Computed values

| compound | symmetry | case | theory | result |
|---|---|---|---|---|
| Pd₁₂Zn₃Bi | #123 | - | r2SCAN+SOC | density of states within about 0.4 eV of the Fermi level 0.733 states/eV per atom |
| TaFeCo₄ | #216 | Nb at the Ta position, substituted fraction x = 1/4 | DFT-PBEsol | density of states within about 0.4 eV of the Fermi level 1.275 states/eV per atom; spin polarisation near the Fermi level -53.39 %; net spin moment of the cell 25.12 μB; largest spin moment on one atom 2.608 μB |
| W₂Mo | #65 | - | rev-vdW-DF2 | density of states within about 0.4 eV of the Fermi level 0.529 states/eV per atom |
| Ti₂Nb₆GaB₇ | #8 | dopants on nearby sites | r2SCAN+rVV10 | density of states within about 0.4 eV of the Fermi level 0.290 states/eV per atom; interaction energy of the pair (negative for attraction) 0.219 eV |
| Ba4N2F | R-3m | - | r2SCAN+rVV10 | density of states within about 0.4 eV of the Fermi level 0.256 states/eV per atom |
| BaAu4Bi | F-43m | Sr substituting for Ba, 12.5% Sr | DFT-PBEsol | density of states within about 0.4 eV of the Fermi level 0.301 states/eV per atom |
| Al₄Zr₂C₅ | #166 | - | DFT-r2SCAN | density of states within about 0.4 eV of the Fermi level 0.138 states/eV per atom |
| Fe₃Co₃PdNi₉ | #6 | - | DFT-PBEsol | density of states within about 0.4 eV of the Fermi level 1.057 states/eV per atom; spin polarisation near the Fermi level -57.08 %; largest spin moment on one atom 2.785 μB |